{"compound": "Nb3Zr2CN4", "space_group": "Immm", "system": "using the Ti2Nb3CN4 cell parameters", "method": "DFT-PBE", "density of states within about 0.2 eV of the Fermi level [states/eV per atom]": 0.376}
{"compound": "MgAlCH", "space_group": "P4/mmm", "system": "-1.5% uniaxial strain along [110]", "method": "PBE+D3", "density of states within about 0.2 eV of the Fermi level [states/eV per atom]": 0.105, "energy relative to the unstrained cell [meV/atom]": 1.167, "uniaxial stress, positive in tension [GPa]": -2.434}
{"compound": "ReMoS2Te2", "space_group": "P-6m2", "method": "DFT (LDA)", "density of states within about 0.2 eV of the Fermi level [states/eV per atom]": 0.351}
{"compound": "NbTaC2", "space_group": "P-6m2", "method": "DFT-PBE", "density of states within about 0.2 eV of the Fermi level [states/eV per atom]": 0.812, "mean Fermi velocity [10⁵ m/s]": 3.551}